First-principles data

At the r2SCAN level, InGaZnO4 (R3m) doped with lanthanum to 7.7×10²⁰ atoms/cm³ (6.25% of the zinc sites) (crystal with Ga layers distinct from Zn layers, charge-neutral ordered dopants, undoped r2SCAN cell, 3m dopant site) (remark: not checked against measurements) shows a mean nearest-neighbor distance of La of 2.250 Å, a shortest nearest-neighbor distance of La of 2.210 Å, a longest nearest-neighbor distance of La of 2.263 Å, a displacement of La from the lattice site of 0.10 Å and a mean nearest-neighbor distance of the replaced atom in the undoped host of 1.987 Å.